Simulation summary

| Formula | System | Theory | Remark | Result |
|---|---|---|---|---|
| amorphous Ga-Zn oxide (Ga:Zn = 1:5) | O atom (bonded to 4 Zn; 3.10 Å from the defect) at an O vacancy (charge +2; the missing O was bonded to 4 Zn; nearest metals Zn at 2.3 Å, Zn at 2.4 Å, Zn at 2.6 Å, Zn at 3.3 Å and Zn at 3.4 Å) | HSE06 on r2SCAN geometries | such values missed their lab check; a learned potential made the glass | C_Q (e²qQ/h) of ¹⁷O -1.31 MHz |
| a-InZnO (In:Zn = 1:2) | O atom (bonded to 4 In; 2.63 Å from the defect) at an O vacancy (charge 0; the missing O was bonded to 2 In and 2 Zn; nearest metals Zn at 1.7 Å, In at 2.1 Å, In at 2.1 Å, Zn at 2.7 Å and Zn at 3.3 Å) | DFT (r2SCAN) | such values missed their lab check; a learned potential made the glass; it may ionize in a larger cell | C_Q (e²qQ/h) of ¹⁷O 2.23 MHz; asymmetry η<sub>Q</sub> of the quadrupole coupling tensor 0.37 |
| a-InGaO (In:Ga = 3:1) | O atom (bonded to 4 In; 2.60 Å from the defect) at an O vacancy with one H 3.2 Å away (charge -1; as H on metal; the missing O was bonded to 4 In; the metals nearest to the vacant site are In at 1.8 Å, In at 1.8 Å, In at 2.4 Å, In at 3.8 Å and In at 3.8 Å) | LAK on r2SCAN geometries | such values missed their lab check; a learned potential made the glass; metals trap two of the electrons, and in HSE06 such forms are almost never as stable as charge +1 | C_Q (e²qQ/h) of ¹⁷O -1.49 MHz |
| a-InGaO (In:Ga = 1:1) | O atom (bonded to 2 In and 1 Ga; 2.18 Å from the defect) at an O vacancy holding one H (charge -1; as H on metal; the missing O was bonded to 1 In and 3 Ga; nearest metals In at 1.5 Å, Ga at 1.7 Å, Ga at 2.1 Å, Ga at 2.7 Å and Ga at 3.0 Å) | DFT (r2SCAN) | such values missed their lab check; a learned potential made the glass; metals trap two of the electrons, and in HSE06 such forms are almost never as stable as charge +1; includes a lasting rearrangement of the glass; the sign means little, as η is near 1 | C_Q (e²qQ/h) of ¹⁷O -5.66 MHz; asymmetry η<sub>Q</sub> of the quadrupole coupling tensor 0.91 |
| a-InGaO (In:Ga = 2:1) | O atom (bonded to 3 In and 1 Ga; to 3 In without the defect; 3.44 Å from the defect) at an O vacancy (charge 0; the missing O was bonded to 2 In and 2 Ga; nearest metals In at 1.7 Å, Ga at 1.7 Å, In at 2.1 Å, Ga at 2.9 Å and Ga at 3.6 Å) | LAK on r2SCAN geometries | such values missed their lab check; a learned potential made the glass; includes a lasting rearrangement of the glass | C_Q (e²qQ/h) of ¹⁷O 3.51 MHz |
| amorphous InGaZnO_x (In/Ga/Zn molar ratio 1/4/1) | O atom (bonded to 1 In and 2 Ga; 3.07 Å from the defect) at an O vacancy with one H 2.5 Å away (charge +1; as H on metal; the missing O was bonded to 3 Ga; the metals nearest to the vacant site are Ga at 1.8 Å, Ga at 2.2 Å, Ga at 2.3 Å, Zn at 2.8 Å and Ga at 3.1 Å) | DFT (r2SCAN) | such values missed their lab check; a learned potential made the glass | C_Q (e²qQ/h) of ¹⁷O 5.80 MHz; asymmetry η<sub>Q</sub> of the quadrupole coupling tensor 0.19 |
| amorphous InGaZnO_x (In/Ga/Zn molar ratio 1/2/1) | O atom (bonded to 1 In, 2 Ga and 1 Zn; 3.20 Å from the defect) at interstitial H (charge +1; as a hydroxyl; nearest metals Zn at 2.2 Å, Zn at 2.6 Å, Ga at 2.7 Å, Ga at 2.8 Å and In at 2.9 Å) | DFT (r2SCAN) | such values missed their lab check; a learned potential made the glass | C_Q (e²qQ/h) of ¹⁷O -1.98 MHz; asymmetry η<sub>Q</sub> of the quadrupole coupling tensor 0.52 |
| amorphous InGaZnO_x (In/Ga/Zn molar ratio 2/1/2) | O atom (bonded to 2 In and 2 Zn at 1.90 to 2.19 Å), pristine structure from quench run 7 | LAK on r2SCAN geometries | such values missed their lab check; a learned potential made the glass | C_Q (e²qQ/h) of ¹⁷O 3.96 MHz |